Formula & Symmetry & Theory & Computed band gap [eV] \\
\hline
Al₂Ca₂Ge₂Te & P6₃/mmc, #194 & DFT-HSE06 & 0.24 \\
Mg23RuMo8O48 & R3 & DFT-HSE06 & 1.70 \\
KIr3B2 & P-3c1 & r2SCAN+rVV10 & 0.00 \\
PbSr₃O₄ & R3m, #160 & HSEsol & 2.69 \\